Calculated properties

## RuPb (space group P213)
r²SCAN results
remark: the magnetic order is undecided
magnetic moment: 0.06 μ_B/atom

## HgPb$_7$ (space group Fm$\bar{3}$m)
r2SCAN+rVV10 results
cell volume per atom: 29.5 Å3/atom

## SrV$_2$O$_6$ (space group C2/m)
HSE06 results
calculated minimum direct band gap: 4.62 eV
calculated band gap in the presence of spin-orbit coupling: 4.56 eV

## Zr$_5$ZnSb$_3$(10$\bar{1}$0) surface (space group P6$_3$/mcm)
r²SCAN results
work function Φ: 4.12 eV

## MgVO$_3$ (space group Cmcm)
the spin-polarised Bethe-Salpeter equation (on G0W0's levels from HSE06) results
BSE energy of the first d-d exciton: 1.33 eV

## Sc$_6$SbSe$_5$ (space group C2/m)
r²SCAN results
elongation of the equilibrium crystal shape: 1
ECS flatness: 1.128
surface area fraction of the dominant form on the equilibrium crystal shape: 64 %
⟨γ⟩_Wulff: 0.49 J/m^2
energy of formation for a particle 5 nanometres in size: -1.584 eV atom⁻¹
sphericity of the Wulff shape: 0.80

## KLi$_2$As (space group Pmmn)
an optimally tuned hybrid with spin-orbit coupling results
calculated VBM–CBM gap: 1.98 eV

## full-Heusler Ru$_2$TiSn
r²SCAN results
modulus of rigidity: 123 GPa
Young's modulus E: 312 GPa

## Hf$_4$AuC$_2$N (space group R$\bar{3}$m)
r²SCAN results
magnetic moment: 0.00 μ_B/atom

## ErCuSb$_2$(102) surface (space group P4/nmm)
r²SCAN results
remark: on (102), nearest to Er and Sb
activation barrier E$_a$ for dissociative adsorption of H$_2$(g) calculated with the r2SCAN functional: 0.47 eV
H$_2$ dissociation barrier relative to the adsorbed molecule at the r2SCAN level: 0.66 eV
transition-state energy E$_{TS}$ for dissociative adsorption of H$_2$ (r²SCAN): 0.47 eV
E$_{FS}$(H$_2$ dissociation, adjacent fragments, r²SCAN): 0.17 eV

## Hf$_7$Ru(P$_2$O$_7$)$_8$ (space group P1)
r²SCAN results
E$_{form}$: -2.76 eV atom⁻¹

## PdAg$_2$Au$_2$ (space group P$\bar{1}$)
r²SCAN results
calculated VBM–CBM gap: 0.00 eV

## MnAu$_3$(IO$_3$)$_6$ (space group P$\bar{1}$)
r²SCAN results
remark: the magnetic order is undecided
largest site-resolved magnetic moment: 3.31 μB
μ$_{0M}$: 0.10 T
min(E$_{non}$-FM) − E$_{FM}$: 0.0 meV per magnetic atom

## Sc$_3$InS$_6$ (space group R3), neutral missing S atom, S-rich
r²SCAN results
E$_f$: 2.72 eV

## Ba$_3$Au$_8$ (space group Immm)
r²SCAN results
E$_{form}$: -0.67 eV atom⁻¹

## RuB$_4$ (space group Pmmn)
r²SCAN results
density: 5.93 g/cm³
formation energy with respect to competing phases: 98 meV/atom
E$_{coh}$: 6.28 eV atom⁻¹
DOS at the Fermi level: 0.05 per eV per atom